With transition-state theory on r²SCAN+rVV10, we obtain for the reaction Se-Se + CH3OH → Se-OCH3 + H-Se of one molecule with one Se-Se bond in amorphous GeSe2 network (at one 2.31 Å bond picked for a low product, with the attacked Se bonded to 1 Se and 1 Ge, and the leaving Se to 1 Se and 1 Ge at an angle of 108° to the bond) (remark: not checked against measurements; a learned potential made the glass; the highest of 2 saddles; no tunnelling or back reaction) a log10 prefactor (s⁻¹, incl. ZPE term, 25 °C) of 13.9, a log₁₀ k (k in s⁻¹, from the reactant complex, 400 °C) of -5.8, a log10 of the rate in s⁻¹, normalized per bond, at the equilibrium gas loading for 1 bar and 400 °C of -10.1, a log10 prefactor (s⁻¹, incl. ZPE term, 400 °C) of 12.8, a log₁₀ k (k in s⁻¹, from the reactant complex, 900 °C) of 1.8 and a log10 of the rate in s⁻¹, normalized per bond, at the equilibrium gas loading for 1 bar and 900 °C of -3.7. Calculations on Li on Zn's site next to Li on Zn's site in zinc-blende ZnSe in F-43m (charge 0, atom: Li with 4 Se at 2.37 to 2.52 Å, part of the defect) with r²SCAN ΔSCF (remark: such values missed their lab check, which had only other elements) yield a ΔEB(Li 1s) relative to Li_Zn (q = -1) of 0.72 eV, an initial-state contribution to the Li 1s core-level shift relative to substitutional Li on the Zn site in charge state -1 of 0.74 eV and a final-state contribution to the Li 1s core-level shift relative to Li on the Zn site in charge state -1 of -0.02 eV.